a-GeSe<sub>2</sub>, one Kr atom, at one cell's bottleneck, in a ring of 10 Ge and 10 Se atoms, centred 2.55 Å from the nearest atom of the undisturbed glass, closest contact Kr to Se 3.10 Å, at the transition state by r2SCAN+rVV10 (remark: a learned potential made the glass) -> ω<sub>harm</sub> of the guest (highest mode, fixed host) 110 1/cm, ω<sub>harm</sub> of the guest (2nd highest mode, fixed host) 80 1/cm